At the r2SCAN level, Pd2SbY (P63/mmc) shows a density of states within about 0.4 eV of the Fermi level of 0.535 states/eV per atom.

According to r2SCAN+SOC, the neutral B vacancy (site 1 of 3) in B3NbSc (Cmcm) (50-atom cell, from the pure elements) (remark: doubtful: it includes the strain energy of another functional's geometry) has a defect formation energy of 3.27 eV.

At the HSE06 level, a neutral O vacancy (site 3 of 3) in KVS2O8 (C2/m) (36-atom cell) (remark: doubtful) shows a computed widest gap near the Fermi level of 2.920 eV.

According to r2SCAN, BaSSeZn (P2/m) has a shear modulus (Hill average) of 13.94 GPa, a Young's modulus (Hill average) of 35.74 GPa, an energy of mixing from BaZnSe2 and BaZnS2 in the P42/m structure of -0.574 meV/atom, a Poisson's ratio (Hill average) of 0.282, a longitudinal speed of sound in a polycrystal of 3.442 km/s and a transverse speed of sound in a polycrystal of 1.896 km/s.

At the r2SCAN+D3(BJ)-ATM level, MgScY2 (P4mm) shows a density of states within about 0.2 eV of the Fermi level of 1.349 states/eV per atom and a mean Fermi velocity of 2.064 10⁵ m/s.

At the r2SCAN level, a Te-for-Sb substitution in chalcopyrite GeSb2Zn (1 in 16) shows a lattice constant a of 6.151 Å, a lattice constant c of 12.18 Å, a mean distance from the doped site to its 4 nearest neighbours of 2.737 Å and a change in volume per atom of 1.153 %.

At the HSE06 level, a (100)-oriented surface of AgMnO2 (C2/m) (10.7 Å film) (remark: not the ground state) shows a net moment of 1.00 μB/atom.

At the HSE06 level, a (110)-oriented surface of CoFe (Pm-3m) (4.0 Å film) shows a computed band gap of 0.00 eV. In the lab, bulk CoFe (phase not stated) shows a band gap of 0 eV (metallic, no gap).